Calculated properties

Crystal	Space group	System	lab value	Functional	Remark	γ_surf [J/m^2]
CaBiTe4	P-3m1	(01-12) surface	-	r2SCAN	-	0.34
ReRuB	Cmmm	(201) surface	-	r2SCAN	perhaps lowered by a distortion	0.98
O2Si(1 0 0)	I-42d	-	O2Si (amorphous): mean surface energy = 0.259 J/m² (296 K, surface enthalpy, dried precipitated silica gel, heat of solution calorimetry)	r2SCAN	may be polar	3.25
BaYAlTiO6	Cm	(001) surface	-	r2SCAN	-	1.31